formula & space group & functional & remark & average electron effective mass [m₀] & experiment \\
\hline
Sr2HgP2 & I4/mmm & r2SCAN & - & 0.94 & - \\
MgB₂SiO₆ & R3̄, No. 148 & TASK & - & 1.29 & - \\
K₄BeBi₂ & R3̄m, No. 166 & r²SCAN+SOC & - & 0.22 & - \\
AgHSe & Aem2 & mBEEF & - & 0.34 & - \\
K2AuLiS2 & C2/m & HSE06 & - & 0.58 & - \\
LiHfIrSn & F4̄3m, No. 216 & r2SCAN & doubtful: two programs disagree under PBEsol & 5.54 & - \\
P₂Te₅ & Fdd2, No. 43 & optPBE-vdW & doubtful: it relaxed to a cell whose proportions differ from the given one's by over 8% & 0.41 & - \\
In2GaAlP3Bi & Cm & HSE06 & - & 0.10 & - \\
CuAu-ordered copper gallium sulfide & - & r²SCAN+D3(BJ) & - & 0.17 & CuGaS2 (I-42d): electron mass 0.13 m_e (phase-shift-difference) \\
LaPtBiO₆ & P312, No. 149 & HSE06 & - & 0.82 & - \\
ordered Cs₀.₅K₀.₅GeF₃ & Pm, No. 6 & PBEsol & doubtful: two programs disagree under PBEsol & 2.21 & - \\
Ba₃MoO₆ & C2/m, No. 12 & AK13 & doubtful & 1.52 & - \\
Y₅LiS₈ & I4̄, No. 82 & PBEsol & - & 0.55 & - \\
BeHg₂Te₃ & Cmc2₁, No. 36 & r2SCAN & - & 0.07 & - \\
PbGaAlSe₄ & P4/nbm, No. 125 & r2SCAN & - & 0.17 & - \\
CsGaGeBrCl₅ & P1, No. 1 & PBEsol & - & 1.09 & - \\